Computed values

Task: estimate the r2SCAN result for ScZr₃BN₃ (space group No. 221).
Answer: formation energy -1.7 eV per atom

Task: estimate the HSE06 result for Cs4ZrTe4 (space group C2/c).
Answer: calculated smallest valence-to-conduction band separation at the same k-point 3.05 eV

Task: estimate the r2SCAN result for CeZn₂Al₂(100) surface (space group No. 139).
Answer: E_surf 1.4 J m-2

Task: estimate the r2SCAN, against HSE06's band edges result for interstitial Cu in Bi₃InO₆ (space group No. 148).
Answer: donor CTL below the CB minimum 0.91 eV, acceptor level position above Ev 2.47 eV and min(ET − EV, EC − ET) for the deepest defect level 1.28 eV